| compound | symmetry | functional | remark | result |
|---|---|---|---|---|
| Al₂BaTe₄ | P4/nbm | HSE06 + SOC | - | a-axis electrical conductivity per relaxation time σ/τ of the undoped material at 900 K 1.6e-05 ×10¹⁸ per Ω m s; c-axis electrical conductivity per relaxation time σ/τ of the undoped material at 900 K 2.1e-05 ×10¹⁸ per Ω m s |
| Cu₂O₂S₂Sr₂Zn | I4/mmm | r²SCAN + SOC | - | a-axis electrical conductivity per relaxation time σ/τ of the undoped material at 600 K 2.3e-05 ×10¹⁸ per Ω m s; c-axis electrical conductivity per relaxation time σ/τ of the undoped material at 600 K 1.6e-05 ×10¹⁸ per Ω m s |
| 3R-CaGe₂ | - | HSE06 + SOC | - | electrical conductivity per relaxation time σ/τ of the undoped material at room temperature 71 ×10¹⁸ per Ω m s; electrical conductivity per relaxation time σ/τ of the undoped material at 600 K 72 ×10¹⁸ per Ω m s; electrical conductivity per relaxation time σ/τ of the undoped material at 900 K 74 ×10¹⁸ per Ω m s |
| LiB6C | Amm2 | HSE06 + SOC | - | electrical conductivity per relaxation time σ/τ of the undoped material at 900 K 8.3e-06 ×10¹⁸ per Ω m s |
| N₆Si₂Sr₅ | C2/c | r²SCAN + SOC | - | conductivity-to-relaxation-time ratio (undoped, most conductive direction, 900 K) 7.5e-05 ×10¹⁸ per Ω m s; second-largest principal value of intrinsic σ/τ at 900 K 7.1e-05 ×10¹⁸ per Ω m s; relaxation-time-normalized conductivity at 900 K (undoped, third-highest principal value) 5.9e-05 ×10¹⁸ per Ω m s |
| α-La₂S₃ | - | r²SCAN + SOC | The undoped crystal's own electrons and holes change the coefficient by 10 μV/K or more up to 10¹⁸ per cm³ at 900 K, and the second set's often at heavier doping and lower temperature too. Those values hang on the gap, and on giving electrons and holes the same relaxation time. r2SCAN usually makes a gap too narrow. HSE06 gives these bands a gap of 1.68 eV | a-axis electrical conductivity per relaxation time σ/τ of the undoped material at 600 K 2.3e-05 ×10¹⁸ per Ω m s; conductivity-to-relaxation-time ratio (undoped, b direction, 600 K) 2.1e-05 ×10¹⁸ per Ω m s; c-axis electrical conductivity per relaxation time σ/τ of the undoped material at 600 K 2.3e-05 ×10¹⁸ per Ω m s |
| C₂GaTi₃ MAX phase | - | r²SCAN + SOC | The undoped crystal's own electrons and holes change the coefficient by 10 μV/K or more up to 10²¹ per cm³ at 300 K, up to 10²¹ at 600 K and up to 10²¹ at 900 K, and the second set's often at heavier doping and lower temperature too. Those values hang on the overlap, and on giving electrons and holes the same relaxation time. r2SCAN can close a real gap. HSE06 gives these bands no gap | c-axis electrical conductivity per relaxation time σ/τ of the undoped material at room temperature 62 ×10¹⁸ per Ω m s; c-axis electrical conductivity per relaxation time σ/τ of the undoped material at 600 K 66 ×10¹⁸ per Ω m s; c-axis electrical conductivity per relaxation time σ/τ of the undoped material at 900 K 71 ×10¹⁸ per Ω m s |
| perovskite BaZrS3 | Pnma | r²SCAN + SOC | The undoped crystal's own electrons and holes change the coefficient by 10 μV/K or more up to 10¹⁸ per cm³ at 900 K, and the second set's often at heavier doping and lower temperature too. Those values hang on the gap, and on giving electrons and holes the same relaxation time. r2SCAN usually makes a gap too narrow. HSE06 gives these bands a gap of 1.75 eV | electrical conductivity per relaxation time σ/τ of the undoped material at 600 K 3.7e-05 ×10¹⁸ per Ω m s |
| As₈Te₉ | R3̄m | HSE06 + SOC | - | c-axis electrical conductivity per relaxation time σ/τ of the undoped material at room temperature 1.5 ×10¹⁸ per Ω m s; c-axis electrical conductivity per relaxation time σ/τ of the undoped material at 600 K 1.8 ×10¹⁸ per Ω m s |
| FeS₆Ta₂ | Cm | HSE06 + SOC | - | conductivity-to-relaxation-time ratio (undoped, most conductive direction, 900 K) 0.00036 ×10¹⁸ per Ω m s; second-largest principal value of intrinsic σ/τ at 900 K 0.00033 ×10¹⁸ per Ω m s; relaxation-time-normalized conductivity at 900 K (undoped, third-highest principal value) 4.5e-05 ×10¹⁸ per Ω m s |
| Ba₆SeTe₅ | C2/m | HSE06 + SOC | - | electrical conductivity per relaxation time σ/τ of the undoped material at 900 K 2.4e-05 ×10¹⁸ per Ω m s |
| AuCaP | P6₃/mmc | HSE06 + SOC | - | a-axis electrical conductivity per relaxation time σ/τ of the undoped material at room temperature 6.2 ×10¹⁸ per Ω m s; a-axis electrical conductivity per relaxation time σ/τ of the undoped material at 600 K 9.9 ×10¹⁸ per Ω m s; a-axis electrical conductivity per relaxation time σ/τ of the undoped material at 900 K 16 ×10¹⁸ per Ω m s; c-axis electrical conductivity per relaxation time σ/τ of the undoped material at room temperature 0.45 ×10¹⁸ per Ω m s; c-axis electrical conductivity per relaxation time σ/τ of the undoped material at 600 K 1.8 ×10¹⁸ per Ω m s; c-axis electrical conductivity per relaxation time σ/τ of the undoped material at 900 K 4.0 ×10¹⁸ per Ω m s |
| As₂Ge₂Se₅ | P3̄m1 | HSE06 + SOC | - | electrical conductivity per relaxation time σ/τ of the undoped material at room temperature 9.9e-06 ×10¹⁸ per Ω m s |
| 6-MnP₄ | P1̄ | r²SCAN + SOC | The undoped crystal's own electrons and holes change the coefficient by 10 μV/K or more up to 10¹⁸ per cm³ at 600 K and up to 10¹⁹ at 900 K, and the second set's often at heavier doping and lower temperature too. Those values hang on the gap, and on giving electrons and holes the same relaxation time. r2SCAN usually makes a gap too narrow | conductivity-to-relaxation-time ratio (undoped, most conductive direction, 300 K) 7.6e-06 ×10¹⁸ per Ω m s; second-largest principal value of intrinsic σ/τ at room temperature 5.5e-06 ×10¹⁸ per Ω m s |
| Bi2Se3 | P21/m | HSE06 + SOC | - | conductivity-to-relaxation-time ratio (undoped, most conductive direction, 300 K) 2.3e-05 ×10¹⁸ per Ω m s; second-largest principal value of intrinsic σ/τ at room temperature 1.7e-05 ×10¹⁸ per Ω m s; relaxation-time-normalized conductivity at room temperature (undoped, third-highest principal value) 8.7e-06 ×10¹⁸ per Ω m s |
| BaAuTeF | P4/nmm | HSE06 + SOC | - | a-axis electrical conductivity per relaxation time σ/τ of the undoped material at 600 K 2e-05 ×10¹⁸ per Ω m s; c-axis electrical conductivity per relaxation time σ/τ of the undoped material at 600 K 1.5e-06 ×10¹⁸ per Ω m s |
| GeSbS | Pnna | HSE06 + SOC | - | electrical conductivity per relaxation time σ/τ of the undoped material at 900 K 5.7e-05 ×10¹⁸ per Ω m s |
| Cd₄NaP₃ | R3̄m | HSE06 + SOC | - | a-axis electrical conductivity per relaxation time σ/τ of the undoped material at room temperature 4.2e-06 ×10¹⁸ per Ω m s; c-axis electrical conductivity per relaxation time σ/τ of the undoped material at room temperature 1.4e-06 ×10¹⁸ per Ω m s |
| AgBaLaS₂Se | Cmcm | r²SCAN + SOC | - | a-axis electrical conductivity per relaxation time σ/τ of the undoped material at 900 K 2.5e-05 ×10¹⁸ per Ω m s; conductivity-to-relaxation-time ratio (undoped, b direction, 900 K) 9.6e-06 ×10¹⁸ per Ω m s; c-axis electrical conductivity per relaxation time σ/τ of the undoped material at 900 K 1.3e-05 ×10¹⁸ per Ω m s |
| anti-Ruddlesden-Popper OSb₂Sr₄ | I4/mmm | HSE06 + SOC | - | electrical conductivity per relaxation time σ/τ of the undoped material at 600 K 7.1e-06 ×10¹⁸ per Ω m s |
| P₂Se₆Sn₂ | P2₁/c | r²SCAN + SOC | The undoped crystal's own electrons and holes change the coefficient by 10 μV/K or more up to 10¹⁸ per cm³ at 900 K, and the second set's often at heavier doping and lower temperature too. Those values hang on the gap, and on giving electrons and holes the same relaxation time. r2SCAN usually makes a gap too narrow. HSE06 gives these bands a gap of 1.67 eV | conductivity-to-relaxation-time ratio (undoped, most conductive direction, 600 K) 4.5e-05 ×10¹⁸ per Ω m s; second-largest principal value of intrinsic σ/τ at 600 K 1.4e-05 ×10¹⁸ per Ω m s; relaxation-time-normalized conductivity at 600 K (undoped, third-highest principal value) 1.2e-05 ×10¹⁸ per Ω m s |
| Ge₇Si₂₅ | P1 | r²SCAN + SOC | The undoped crystal's own electrons and holes change the coefficient by 10 μV/K or more up to 10¹⁸ per cm³ at 600 K and up to 10¹⁹ at 900 K, and the second set's often at heavier doping and lower temperature too. Those values hang on the gap, and on giving electrons and holes the same relaxation time. r2SCAN usually makes a gap too narrow. HSE06 gives these bands a gap of 1.03 eV | relaxation-time-normalized conductivity at room temperature (undoped, third-highest principal value) 3.7e-06 ×10¹⁸ per Ω m s; relaxation-time-normalized conductivity at 900 K (undoped, third-highest principal value) 0.18 ×10¹⁸ per Ω m s |
| Mo₂Te₆W | P3m1 | r²SCAN + SOC | The undoped crystal's own electrons and holes change the coefficient by 10 μV/K or more up to 10¹⁸ per cm³ at 600 K and up to 10¹⁹ at 900 K, and the second set's often at heavier doping and lower temperature too. Those values hang on the gap, and on giving electrons and holes the same relaxation time. r2SCAN usually makes a gap too narrow. HSE06 gives these bands a gap of 0.87 eV | electrical conductivity per relaxation time σ/τ of the undoped material at room temperature 5.7e-06 ×10¹⁸ per Ω m s |
| AgMnO₄ | P2₁/c | HSE06 + SOC | - | conductivity-to-relaxation-time ratio (undoped, most conductive direction, 600 K) 2.5e-05 ×10¹⁸ per Ω m s; second-largest principal value of intrinsic σ/τ at 600 K 1.1e-05 ×10¹⁸ per Ω m s; relaxation-time-normalized conductivity at 600 K (undoped, third-highest principal value) 3.4e-06 ×10¹⁸ per Ω m s |